Q: What does r2SCAN+rVV10 with HSE06 band edges give for the Ag2BaGeS4 (110)/cubic HfO2 (111) interface?
A: The valence-band edge of Ag2BaGeS4 above that of HfO2 is 2.75 eV and the conduction-band edge of Ag2BaGeS4 above that of HfO2 is -1.05 eV.

Task: estimate the r2SCAN+rVV10 result for Ba2TiSi2O8 (110) covered by TaP (101) (remark: this method failed a lab check: work of separation).
Answer: ideal work of separation (W_sep) 1.46 J/m2

Q: What does r²SCAN give for Gd on CdZnTe2(001)?
A: The interfacial energy is -2.04 J/m2.

Q: What does r2SCAN+rVV10 with HSE06 band edges give for the RbO (011)/In4Sn3O12 (001) interface?
A: The valence-band edge of RbO above that of In4Sn3O12 is 2.61 eV and the conduction-band edge of RbO above that of In4Sn3O12 is 3.33 eV.

Task: estimate the HSE06 result for substitutional P on the Ge site at the NiGe(010)/Ge(001) interface (at a coverage of 1.55 × 10¹⁴ atoms cm⁻²) (remark: a lone dopant may differ; an idealized interface; the same calculation in r2SCAN failed its lab check).
Answer: electron barrier height 0.63 eV and SBH for holes 0.12 eV

Q: What does r2SCAN+rVV10 with HSE06 band edges give for monolayer HfSe2 on Au(111) (remark: this method failed a lab check: a barrier's change between two contacts, against spectra)?
A: The n-type barrier height is 0.256 eV and the p-type barrier height is 0.88 eV.

Task: estimate the r²SCAN result for Ni2Si on Si (100), with Se segregation.
Answer: interfacial energy 1.08 J/m2

Q: What does r2SCAN+rVV10 with HSE06 band edges give for the ZnGeAs2 (110)/Ca2V2O7 (001) interface?
A: The valence-band edge of ZnGeAs2 above that of Ca2V2O7 is 3.69 eV and the conduction-band edge of ZnGeAs2 above that of Ca2V2O7 is 0.20 eV.

Q: What does dielectric-dependent PBE0 give for Si covered by a-TiZrO4 (remark: a learned potential made the glass; this method failed its lab check)?
A: The calculated insulator band gap is 5.036 eV.

Q: What does r2SCAN+rVV10 give for CaF2 (110) covered by NdPt2 (110)?
A: The d_min (film–substrate) is 2.38 Å and the interface dipole potential is 1.92 eV.

Q: What does r²SCAN give for CuAl on AlGaSb2(110)?
A: The interfacial energy is 1.12 J/m2.

Q: What does r2SCAN+rVV10 give for Te3SeO8 (001) covered by Al (110) (remark: this method failed a lab check: work of separation)?
A: The ideal work of separation (W_sep) is 0.67 J/m2.